{"compound": "Pt2ZrS6", "space_group": "C2/m, No. 12", "system": "freestanding sheet, 1 layer", "method": "LDA", "remark": "doubtful: it includes the strain energy of another functional's geometry", "formation energy per atom [eV/atom]": -0.82}
{"compound": "Al3Sc2SiGe", "space_group": "Cm, No. 8", "method": "r²SCAN", "formation energy per atom [eV/atom]": -0.54}
{"compound": "NiZn3O4", "space_group": "Cmmm, No. 65", "method": "r²SCAN", "remark": "not the ground state", "formation energy per atom [eV/atom]": -1.43}
{"compound": "ScPo", "space_group": "P63/mmc", "method": "PBEsol", "formation energy per atom [eV/atom]": -0.72}
{"compound": "TiWNb2O8", "space_group": "Cmmm, No. 65", "method": "HSE06", "remark": "doubtful: it includes the strain energy of another functional's geometry", "formation energy per atom [eV/atom]": -2.52}
{"compound": "Al6Co5Pt", "space_group": "Cmmm, No. 65", "method": "HSE06", "remark": "doubtful: it includes the strain energy of another functional's geometry", "formation energy per atom [eV/atom]": -0.64}
{"compound": "Ni2NbTa3Si4", "space_group": "Cm, No. 8", "method": "RPA@r²SCAN", "formation energy per atom [eV/atom]": -0.63}
{"compound": "PtCo", "space_group": "I4_1/amd, No. 141", "observed": "PtCo (P4/mmm): formation enthalpy -26.8 kJ/mol (ordered)", "method": "r²SCAN", "remark": "doubtful: it includes the strain energy of another functional's geometry", "formation energy per atom [eV/atom]": -0.10}
{"compound": "InZn6Sr2", "space_group": "P-3m1, No. 164", "method": "PBEsol", "formation energy per atom [eV/atom]": -0.21}
{"compound": "Bi2Gd2S3O3", "space_group": "Cm, No. 8", "method": "MACE-MPA-0 (machine-learned potential)", "formation energy per atom [eV/atom]": -1.85}
{"compound": "Ag4Al3GaTe8", "space_group": "P1", "method": "PET-OMat-S (machine-learned potential)", "formation energy per atom [eV/atom]": -0.30}
{"compound": "HfZr2Ti3Sn3", "space_group": "Amm2", "method": "r²SCAN", "formation energy per atom [eV/atom]": -0.47}
{"compound": "ZnMgSrSb2O8", "space_group": "P3, No. 143", "method": "PBEsol", "formation energy per atom [eV/atom]": -1.81}
{"compound": "PdPtPTe3", "space_group": "C2/m", "method": "PBEsol", "formation energy per atom [eV/atom]": -0.28}
{"compound": "InAlB8P6Sb4", "space_group": "Pm, No. 6", "method": "r²SCAN+rVV10", "formation energy per atom [eV/atom]": 0.04}
{"compound": "Pt2Fe3", "space_group": "I4/mmm, No. 139", "method": "PBEsol", "remark": "doubtful: it relaxed to a cell whose proportions differ from the given one's by over 8%", "formation energy per atom [eV/atom]": -0.12}
{"compound": "Au3PdV4Ti8", "space_group": "Cm, No. 8", "method": "r²SCAN", "formation energy per atom [eV/atom]": -0.30}
{"compound": "Ru5La2Si4", "space_group": "Fmmm, No. 69", "method": "r²SCAN", "formation energy per atom [eV/atom]": -0.83}
{"compound": "Hg5S2Se3", "space_group": "Cm, No. 8", "method": "BLYP+D3", "remark": "doubtful: it includes the strain energy of another functional's geometry", "formation energy per atom [eV/atom]": -0.38}
{"compound": "HfSnTaSe6", "space_group": "R3", "method": "revTPSS", "remark": "doubtful: it includes the strain energy of another functional's geometry", "formation energy per atom [eV/atom]": -0.82}
{"compound": "SnGeSi14C4", "space_group": "Pm", "method": "vdW-DF-cx", "remark": "doubtful: it includes the strain energy of another functional's geometry", "formation energy per atom [eV/atom]": 0.34}
{"compound": "Ga2FeTa6", "space_group": "P-62m, No. 189", "method": "AM05", "remark": "doubtful: it includes the strain energy of another functional's geometry", "formation energy per atom [eV/atom]": -0.23}
{"compound": "Ga2Te5", "space_group": "C2/m, No. 12", "method": "r²SCAN+rVV10", "remark": "doubtful: it includes the strain energy of another functional's geometry", "formation energy per atom [eV/atom]": -0.28}
{"compound": "SnSiGe4C2", "space_group": "Pm", "method": "HSE06", "remark": "doubtful: it includes the strain energy of another functional's geometry", "formation energy per atom [eV/atom]": 0.59}
{"compound": "Zr2TiIr2RhIn3", "space_group": "Amm2", "method": "r²SCAN", "formation energy per atom [eV/atom]": -0.70}
{"compound": "NiIr2", "space_group": "I4/mmm, No. 139", "method": "PET-OMat-S (machine-learned potential)", "formation energy per atom [eV/atom]": 0.02}
{"compound": "Ge3Te4", "space_group": "R-3m, No. 166", "method": "r²SCAN+rVV10", "formation energy per atom [eV/atom]": -0.03}
{"compound": "Pd3Mg2As2", "space_group": "C2/m, No. 12", "method": "LDA", "remark": "doubtful: it includes the strain energy of another functional's geometry", "formation energy per atom [eV/atom]": -0.55}
{"compound": "Al2W3Ti3C4", "space_group": "P3m1, No. 156", "method": "PET-OMat-S (machine-learned potential)", "formation energy per atom [eV/atom]": -0.43}
{"compound": "RhMg2Sr", "space_group": "Cmcm, No. 63", "method": "PET-OMAD-S (machine-learned potential)", "formation energy per atom [eV/atom]": -0.29}
{"compound": "PbYbLi", "space_group": "P-6m2, No. 187", "method": "r²SCAN+rVV10", "formation energy per atom [eV/atom]": -0.60}
{"compound": "Pb5S4Te", "space_group": "Immm, No. 71", "method": "PET-OMAD-S (machine-learned potential)", "formation energy per atom [eV/atom]": -0.49}